Computed values

Q: What does ωB97X-D3(BJ) give for gaseous Ge(allyl)Cl3⁻ (doublet, anion of: (allyl)trichlorogermane)?
A: The smallest Cl-Ge-allyl angle is 87 degrees and the largest Cl-Ge-allyl angle is 125 degrees.